Calculated properties

Q: What does HISS give for self-trapped holes (a peroxide at charge +2) in amorphous In-Ga-Zn oxide (In:Ga:Zn = 1:1:2) (on atoms within a few Å of an O site at the top of the valence band, originally bonded to Zn at 1.95 Å, Zn at 2.02 Å, In at 2.12 Å, In at 2.35 Å, Fermi level at the conduction band minimum, against the perfect film) (remark: a learned potential made the glass; not checked against measurements, and a related check on crystals missed; one site in one model)?
A: The defect formation energy, q = +2 is 4.17 eV.

Task: estimate the result of a mean-field microkinetic model on r²SCAN+rVV10//rev-vdW-DF2 (worse than guessing on published processes) for thermal ALD of ScSi on Sc/Si-terminated ScSi(010) (axes c < a < b) from ScCp2Cl, then SiHCl3, then H2 (doses: 10 Pa for 2 s then 100 Pa for 10 s then 100 Pa for 10 s, with 5 s purges) (remark: this model missed its lab check; the model has no silicide that is richer in Si; the model has no sink for the precursor's carbon, so any that stays limits growth; some by-products' volatility is assumed; saturation is unsure, as dense layers rebuild the surface; no growth of ScSi; that may be false, as this functional puts deposition too far uphill).
Answer: net Sc gain per ALD cycle at a substrate temperature of 200 °C 0.00 atoms/nm², net Sc gain per ALD cycle at a substrate temperature of 300 °C 0.00 atoms/nm² and net Sc gain per ALD cycle at a substrate temperature of 400 °C 0.00 atoms/nm²

Q: What does r2SCAN give for the Be_i–Cd_Ga complex in hexagonal gallium nitride (charge +1, C1 but nearly Cs symmetry, local vibrational mode: the 4th highest of 7, in a phonon gap)?
A: The fraction of the mode's kinetic energy localized on the defect's Be atom is 0.26, the squared amplitude of the normalised mass-weighted eigenvector on one N atom at a distance of 1.68 Å from the defect Be is 0.24, the squared amplitude of the normalised mass-weighted eigenvector on one N atom at a distance of 1.67 Å from the defect Be is 0.21, the kinetic energy distribution (KED) fraction for one gallium atom 2.21 Å from the defect's beryllium is 0.05, the squared amplitude of the normalised mass-weighted eigenvector on one N atom at a distance of 1.60 Å from the defect Be is 0.04 and the fraction of the mode's kinetic energy on a nearby N atom is 0.03.

Q: What does HSE06 give for the F_i–Mg_In complex in c-indium oxide (charge -1, spin 1/2, on the In site with 6 O at a mean 2.18 Å, about C1 symmetry, nucleus: In with 6 O at 2.12 to 2.25 Å, 3.52 Å from the atom with the most spin) (remark: a lower, rearranged state exists; the isotropic part lacks core polarization)?
A: The ¹¹⁵In HFC tensor principal value closest to zero is -13.4 MHz, the ¹¹⁵In A-tensor principal component (middle in magnitude) is -14.3 MHz and the largest-magnitude principal value of the ¹¹⁵In hyperfine tensor is -15.0 MHz.

Task: estimate the PBEsol on HSE06 geometries result for Si on Hf's site next to interstitial Li in monoclinic HfO2 in P21/c (charge 0, spin 1/2, about C1 symmetry, nucleus: O with 1 Si at 1.67 Å and 2 Hf at 2.14 to 2.15 Å, 1.67 Å from the atom with the most spin) (remark: this charge is never the stable one).
Answer: Fermi contact hyperfine coupling a_iso of ¹⁷O -25.2 MHz, ¹⁷O dipolar hyperfine coupling T (A∥ = a_iso + 2T) -8.34 MHz, oxygen-17 quadrupole coupling constant (QCC) 2.44 MHz and Voronoi spin population of the atom 0.050 electrons

Task: estimate the HSE06 result for Y on Al's site next to Zr on Al's site in alpha-Al2O3 in R-3c (charge -1, spin 1, about C1 symmetry, nucleus: Al with 6 O at 1.74 to 2.04 Å, 3.31 Å from the atom with the most spin) (remark: the isotropic part lacks core polarization).
Answer: smallest-magnitude principal value of the ²⁷Al hyperfine tensor 12.9 MHz, principal ²⁷Al hyperfine coupling of second-largest magnitude 13.1 MHz and principal ²⁷Al hyperfine coupling of largest magnitude 15.3 MHz

Task: estimate the r²SCAN+rVV10 result for restructured clean m-ZrO2(001) after substituting 2 Cl for each of 2.8 O atoms per nm² (1.07 nm² surface cell) (remark: a rebuilt layer, which a real surface needn't reach; from a provisional projection).
Answer: ICOHP(Cl-Zr), mean for added Cl bonded to 2 Zr -3.05 eV and mean ICOBI per Cl–Zr bond, added Cl with 2 Zr neighbours 0.48

Task: estimate the optB88-vdW//rev-vdW-DF2 result for RuCp2 adsorbed on Ru(10-15) precovered with 8.9 CO per nm² (surface cell area 1.69 nm²) (remark: the same calculation in rev-vdW-DF2 missed its lab check on clean surfaces; an adsorbate's ring lies on the surface, and has nearly left its metal; an adsorbed state may be short-lived).
Answer: adsorption energy relative to that on the clean surface (positive = destabilized) 1.67 eV